Simulation summary

Mo3WS8 [P-6m2, no. 187], +1% biaxial strain in the (0001) plane by optB88-vdW → reciprocal of the direction-averaged inverse hole effective mass 0.682 m0
Pb2TeS [R-3m], +1.5% biaxial strain in the (0001) plane by PBE0 → calculated band-gap energy 1.63 eV